1. RbRu(NH3)6(ClO4)2Cl2 (space group R-3): r2SCAN+rVV10 electrons per atom (filled shells, Rb 4p) 6.0, band centre from the valence band top (filled shells, Rb 4p) -9.39 eV, electrons per atom (filled shells, Ru 4d) 6.4, band centre from the valence band top (filled shells, Ru 4d) -1.70 eV, electrons per atom (filled shells, O 2p) 4.7, band centre from the valence band top (filled shells, O 2p) -4.24 eV
2. Cs3Ag3Bi2 (space group R-3m): r2SCAN+rVV10 electrons per atom (filled shells, Bi 6p) 4.3, band centre from the valence band top (filled shells, Bi 6p) -1.04 eV
3. CeZnSbO (space group P4/nmm): r²SCAN electrons per atom (filled shells, Ce 5d) 1.4, band centre from the Fermi level (filled shells, Ce 5d) -4.84 eV, electrons per atom (filled shells, Ce 4f) 1.2, band centre from the Fermi level (filled shells, Ce 4f) -0.58 eV, electrons per atom (filled shells, Zn 3d) 10, band centre from the Fermi level (filled shells, Zn 3d) -8.11 eV
4. triclinic Ga1 In1 S1 Te3 Zn1 (space group P1): r2SCAN+rVV10 electrons per atom (filled shells, Zn 3d) 10, band centre from the valence band top (filled shells, Zn 3d) -6.77 eV, electrons per atom (filled shells, In 5s) 1.1, band centre from the valence band top (filled shells, In 5s) -6.02 eV, electrons per atom (filled shells, In 5p) 1.7, electrons per atom (filled shells, Ga 4s) 1.1
5. rhombohedral Co1 O3 Ti1 (space group R-3): r2SCAN+U electrons per atom (filled shells, Co 3d) 7.2, band centre from the valence band top (filled shells, Co 3d) -2.54 eV, electrons per atom (filled shells, Ti 3d) 1.9, band centre from the valence band top (filled shells, Ti 3d) -3.70 eV, electrons per atom (filled shells, O 2p) 5.0, band centre from the valence band top (filled shells, O 2p) -3.19 eV
6. monoclinic Hg1 O1 Se1 Tl4 (space group P2_1/m): r2SCAN+rVV10 electrons per atom (filled shells, Hg 5d) 9.9, band centre from the valence band top (filled shells, Hg 5d) -6.69 eV, electrons per atom (filled shells, Tl 6s) 1.7, band centre from the valence band top (filled shells, Tl 6s) -4.69 eV, electrons per atom (filled shells, Tl 6p) 1.1, band centre from the valence band top (filled shells, Tl 6p) -3.15 eV
7. tetragonal Hf1 Nb2 Sn1 (space group P4/mmm): r²SCAN electrons per atom (filled shells, Hf 5d) 3.1, band centre from the Fermi level (filled shells, Hf 5d) -2.09 eV, electrons per atom (filled shells, Nb 4d) 4.3, band centre from the Fermi level (filled shells, Nb 4d) -1.80 eV, electrons per atom (filled shells, Sn 5s) 1.2, band centre from the Fermi level (filled shells, Sn 5s) -8.58 eV
8. monoclinic Au1 Fe1 Pd3 (space group C2/c): r²SCAN electrons per atom (filled shells, Fe 3d) 6.4, band centre from the Fermi level (filled shells, Fe 3d) -3.85 eV, electrons per atom (filled shells, Pd 4d) 9.4, band centre from the Fermi level (filled shells, Pd 4d) -2.70 eV, electrons per atom (filled shells, Au 5d) 9.7, band centre from the Fermi level (filled shells, Au 5d) -4.59 eV
9. Cr(C3H6O)2(SCN)2 (space group P-1): r2SCAN+rVV10 electrons per atom (filled shells, C 2p) 2.6, band centre from the valence band top (filled shells, C 2p) -6.97 eV, electrons per atom (filled shells, O 2p) 4.6, band centre from the valence band top (filled shells, O 2p) -6.66 eV, electrons per atom (filled shells, S 3p) 4.3, band centre from the valence band top (filled shells, S 3p) -3.87 eV
10. monoclinic Cs2 Ga1 H3 O14 P4 (space group P2_1/c): r²SCAN electrons per atom (filled shells, Cs 5p) 6.0, band centre from the valence band top (filled shells, Cs 5p) -5.53 eV, electrons per atom (filled shells, Ga 4s) 0.5, band centre from the valence band top (filled shells, Ga 4s) -7.21 eV, electrons per atom (filled shells, Ga 4p) 0.8, band centre from the valence band top (filled shells, Ga 4p) -5.09 eV
11. cubic Ba8 In3 (space group Pm-3m): r²SCAN electrons per atom (filled shells, Ba 5p) 6.0, band centre from the Fermi level (filled shells, Ba 5p) -14.67 eV, electrons per atom (filled shells, In 5s) 1.7, band centre from the Fermi level (filled shells, In 5s) -4.89 eV, electrons per atom (filled shells, In 5p) 3.7, band centre from the Fermi level (filled shells, In 5p) -0.73 eV
12. tetragonal As3 La1 Ni4 (space group P4/mmm): r²SCAN electrons per atom (filled shells, La 5d) 2.2, electrons per atom (filled shells, La 4f) 0.2, band centre from the Fermi level (filled shells, La 4f) -1.99 eV, electrons per atom (filled shells, Ni 3d) 8.9, band centre from the Fermi level (filled shells, Ni 3d) -2.04 eV, electrons per atom (filled shells, As 4s) 1.6
13. monoclinic Hg2 Se6 Tl3 U1 (space group C2/m): r2SCAN+rVV10 electrons per atom (filled shells, U 5f) 2.9, band centre from the valence band top (filled shells, U 5f) -0.70 eV, electrons per atom (filled shells, Se 4p) 4.5, band centre from the valence band top (filled shells, Se 4p) -2.03 eV
14. tetragonal Rh1 Ti1 Zr1 (space group P4/nmm): r²SCAN electrons per atom (filled shells, Zr 4d) 3.1, band centre from the Fermi level (filled shells, Zr 4d) -1.84 eV, electrons per atom (filled shells, Ti 3d) 2.8, band centre from the Fermi level (filled shells, Ti 3d) -1.67 eV, electrons per atom (filled shells, Rh 4d) 8.3, band centre from the Fermi level (filled shells, Rh 4d) -3.24 eV
15. Y(CO3)F (space group P-62m): r²SCAN electrons per atom (filled shells, F 2p) 5.6, band centre from the valence band top (filled shells, F 2p) -4.22 eV
16. La6PtAs2 (space group P-62m): r2SCAN+rVV10 electrons per atom (filled shells, As 4s) 1.5, band centre from the Fermi level (filled shells, As 4s) -10.52 eV, electrons per atom (filled shells, As 4p) 3.7, band centre from the Fermi level (filled shells, As 4p) -2.67 eV
17. monoclinic Ge3 Pd1 Sc2 (space group Cm): r²SCAN electrons per atom (filled shells, Sc 3d) 1.9, band centre from the Fermi level (filled shells, Sc 3d) -1.88 eV, electrons per atom (filled shells, Pd 4d) 9.3, band centre from the Fermi level (filled shells, Pd 4d) -3.85 eV, electrons per atom (filled shells, Ge 4s) 1.4, band centre from the Fermi level (filled shells, Ge 4s) -8.90 eV
18. C12H12Cl2N2O4S (space group P-1): r2SCAN+rVV10 electrons per atom (filled shells, C 2p) 2.7, band centre from the valence band top (filled shells, C 2p) -4.81 eV, electrons per atom (filled shells, H 1s) 0.6, band centre from the valence band top (filled shells, H 1s) -6.51 eV, electrons per atom (filled shells, O 2p) 4.9, band centre from the valence band top (filled shells, O 2p) -2.56 eV
19. K4Pa3NbO12 (space group Im-3m): r²SCAN electrons per atom (filled shells, K 3p) 6.0, band centre from the valence band top (filled shells, K 3p) -11.81 eV, electrons per atom (filled shells, Pa 6d) 1.6, band centre from the valence band top (filled shells, Pa 6d) -2.94 eV, electrons per atom (filled shells, Pa 5f) 1.5, band centre from the valence band top (filled shells, Pa 5f) -1.69 eV
20. monoclinic La1 Se4 Si1 Tl1 (space group P2_1/m): r2SCAN+rVV10 electrons per atom (filled shells, Tl 6s) 1.9, band centre from the valence band top (filled shells, Tl 6s) -4.10 eV, electrons per atom (filled shells, Tl 6p) 0.9, electrons per atom (filled shells, La 5d) 1.7, electrons per atom (filled shells, La 4f) 0.2, band centre from the valence band top (filled shells, La 4f) -1.09 eV
21. tetragonal Ge2 Nb1 Ni4 (space group P4_2/mnm): r²SCAN electrons per atom (filled shells, Ge 4p) 3.2, band centre from the Fermi level (filled shells, Ge 4p) -4.35 eV
22. trigonal Bi1 O6 Te1 Y1 (space group P-31c): r²SCAN electrons per atom (filled shells, Te 5s) 0.7, band centre from the valence band top (filled shells, Te 5s) -9.71 eV, electrons per atom (filled shells, Te 5p) 1.2, band centre from the valence band top (filled shells, Te 5p) -5.71 eV, electrons per atom (filled shells, O 2p) 5.0, band centre from the valence band top (filled shells, O 2p) -2.77 eV
23. monoclinic Br1 H1 O1 Tl2 (space group P2_1/m): r2SCAN+rVV10 electrons per atom (filled shells, Tl 6s) 1.8, band centre from the valence band top (filled shells, Tl 6s) -3.65 eV, electrons per atom (filled shells, Tl 6p) 0.8, band centre from the valence band top (filled shells, Tl 6p) -2.83 eV, electrons per atom (filled shells, O 2p) 4.9, band centre from the valence band top (filled shells, O 2p) -2.92 eV
24. rhombohedral Cu5 Y2 Zn12 (space group R-3m): r²SCAN electrons per atom (filled shells, Y 4d) 2.8, band centre from the Fermi level (filled shells, Y 4d) -2.14 eV, electrons per atom (filled shells, Cu 3d) 9.8, band centre from the Fermi level (filled shells, Cu 3d) -3.26 eV, electrons per atom (filled shells, Zn 3d) 10, band centre from the Fermi level (filled shells, Zn 3d) -7.63 eV